With mBEEF, we obtain for Au3Zn2 in I4/mmm (remark: doubtful: it includes the strain energy of another functional's geometry) a formation energy of -0.21 eV per atom. With PBEsol, we obtain for Sc3GaO in Pm-3m (at the lattice parameters of Sc3FeO) (remark: without LO-TO splitting) an ω_max(Γ) of 549 cm^-1. With evGW0@PBEsol, we obtain for Ga2O3 in R3m a calculated band gap of 3.71 eV. As measured, Ga2O3 (C2/m) has a band gap of 4.9 eV (direct). With r2SCAN, we obtain for BaIrGe in P4/nmm (-3% biaxial strain parallel to (001)) a volume of 28.5 Å3/atom. Calculations on InGaAl2N4 in Cm with HSE06 yield a calculated lowest direct band-gap energy E_dir of 2.966 eV. With r2SCAN, we obtain for NaCuC2 in P4/mmm (-2% biaxial strain parallel to (110)) a calculated band gap of 0.99 eV. Calculations on MgV2Cl6 in C2/m with HSE06+D3(BJ) (remark: not the ground state) yield a magnetization M of 0.67 μB per atom. With PBEsol, we obtain for MgC2 in C2/m a volume of 11.9 Å3/atom. Calculations on Rb2CaCl2Br2 in I4/mmm with HSE06 (remark: doubtful) yield a harmonic mean of the directional hole effective masses of 2.249 m_0. Calculations on Ba2ZrPbO6 in Fm-3m (uniaxially strained by +1% along [111]) with r2SCAN yield a length of lattice vector a of 8.496 Å, a ρ of 7.248 g cm⁻³, an average nearest-neighbor distance ⟨d_NN⟩ of 2.275 Å, a min. Ba–1NN distance of 2.991 Å, a maximum first-shell bond length around barium of 3.019 Å and a strain averaged over the two transverse directions of -0.270 %. With PET-OMat-S (machine-learned potential), we obtain for ZrV4W in F-43m a lowest q = 0 optical phonon frequency ν_opt (minus sign if imaginary) of 142.6 cm^-1. With vdW-DF2, we obtain for Li2MgZnH6 in R3 (remark: doubtful: the cell and its end members may not have kept one structure) a mixing enthalpy with respect to R3c LiMgH3 and R3c LiZnH3 of 41.81 meV/atom. Calculations on Ge4SnSSe4 in R3m with HSE06 yield a volume of 23.8 Å3/atom. Calculations on ZrNb2C2 in Immm with HSE06 yield a volume of 13.9 Å3/atom. With HSEsol, we obtain for PtAuAg2 in R3m a calculated band gap of 0.00 eV. Calculations on GaBr2I in C2/m with rVV10 yield a lowest q = 0 optical phonon frequency ν_opt (minus sign if imaginary) of 22.45 cm^-1.